With RPBE//rev-vdW-DF2, we obtain for HCOOH* dissociation into HCO* and OH* on Mo(110) with 1.7 preadsorbed (CH3)3CN per nm² (supercell area of 1.75 nm²) (remark: the clean surface's cell may differ in width) a change in apparent activation energy relative to the clean surface, both measured from the gas phase of 0.11 eV. Calculations on the reaction HCOOH* → COOH* + H* on Ru(10-15) precovered with 1.2 dmpd per nm² (1.69 nm² cell, dmpd: 2,4-dimethylpentadienyl) with optB88-vdW//rev-vdW-DF2 (remark: the same calculation in rev-vdW-DF2 missed its lab check on clean surfaces' barriers; the clean surface was searched harder than the layer; the clean surface's cell may differ in width; the clean surface's value is doubtful) yield a change in apparent activation energy relative to the clean surface, both measured from the gas phase of 0.17 eV. With RPBE//rev-vdW-DF2, we obtain for H abstraction from CH3CH2OH* forming CH3CH2O* and H* on Rh(111) functionalized with 1.9 acac per nm² (1.57 nm² cell, acac: acetylacetonate) (remark: the barrier may be too high, as the path starts above the reactants' lowest state; the clean surface's cell may differ in width) a change in apparent activation energy relative to the clean surface, both measured from the gas phase of 0.37 eV. With r2SCAN+rVV10//rev-vdW-DF2, we obtain for the reaction Ir(C2H4)2(Cp)* → Ir(C2H4)(Cp)* + C2H4* on Ir(111) precovered with 7.4 O per nm² (supercell area of 1.61 nm²) (remark: the same calculation in rev-vdW-DF2 missed its lab check on clean surfaces' barriers; the barrier may be far too high, as the path may not begin at the reactant's lowest pose; DFT didn't follow the whole path; the clean surface's value is doubtful) a change in apparent activation energy relative to the clean surface, both measured from the gas phase of -0.34 eV. With optB88-vdW//rev-vdW-DF2, we obtain for the reaction Ru(dmbd)(CO)3* → Ru(CO)3* + dmbd* on Al-terminated RuAl(100) precovered with 16.1 H per nm² (1.61 nm² cell, dmbd: 2,3-dimethylbutadiene) (remark: the same calculation in rev-vdW-DF2 missed its lab check on clean surfaces' barriers; DFT didn't follow the whole path; the clean surface's value is doubtful; it binds differently on the clean surface) a change in apparent activation energy relative to the clean surface, both measured from the gas phase of -1.15 eV. With rev-vdW-DF2, we obtain for H loss from adsorbed Si2H6 to give SiH3SiH2* and H* on the Co/Si termination of CoSi(100) after preadsorption of 8.5 Cl atoms nm⁻² (supercell area of 1.17 nm²) (remark: this method missed its lab check on clean surfaces' barriers; the layer rearranges into a higher form than its reference, and a lower one may exist; it binds differently on the clean surface) a change in apparent activation energy relative to the clean surface, both measured from the gas phase of 2.87 eV. Calculations on the reaction Cu(hfac)(vtms)* → Cu(CF3C(O)CC(CF3)O)(vtms)* + H* on Al-terminated θ-CuAl2(001) precovered with 1.6 hfac per nm² (1.83 nm² cell, hfac: hexafluoroacetylacetonate, vtms: vinyltrimethylsilane, SiC5H12) with r2SCAN+rVV10//rev-vdW-DF2 (remark: the same calculation in rev-vdW-DF2 missed its lab check on clean surfaces' barriers; the surface itself rearranges; the layer rearranges into a higher form than its reference, and a lower one may exist; it binds differently on the clean surface) yield a change in apparent activation energy relative to the clean surface, both measured from the gas phase of 1.33 eV. With RPBE//rev-vdW-DF2, we obtain for the reaction SiH3Cl* → SiH3* + Cl* on Si-terminated MnP-type RhSi(011) (axes b < a < c) precovered with 4.4 PF3 per nm² (supercell area of 1.58 nm²) (remark: it binds differently on the clean surface; the clean surface's value is doubtful) a change in apparent activation energy relative to the clean surface, both measured from the gas phase of 2.39 eV. With RPBE//rev-vdW-DF2, we obtain for SiH4* dissociation into SiH3* and H* on Si-terminated NiSi2(111) with 13.0 preadsorbed Ni atoms per nm² (supercell area of 1.15 nm²) (remark: it binds differently on the clean surface) a change in apparent activation energy relative to the clean surface, both measured from the gas phase of -1.90 eV. Calculations on dissociation of adsorbed SiH3CH3 into SiH2CH3* and H* on Si-terminated CoSi2(111) bearing 1.3 ⁱPr-amd per nm² (1.49 nm² cell, iPr-amd: N,N'-diisopropylacetamidinate) with optB88-vdW//rev-vdW-DF2 (remark: the same calculation in rev-vdW-DF2 missed its lab check on clean surfaces' barriers; the clean surface's cell may differ in width; it binds differently on the clean surface) yield a change in apparent activation energy relative to the clean surface, both measured from the gas phase of 0.30 eV. Calculations on the reaction NiCp(NO)* → Ni(Cp)* + NO* on Ni/Si-terminated NiSi(111) precovered with 7.8 Ni per nm² (1.16 nm² cell) with RPBE//rev-vdW-DF2 (remark: it binds differently on the clean surface) yield a change in apparent activation energy relative to the clean surface, both measured from the gas phase of -0.09 eV.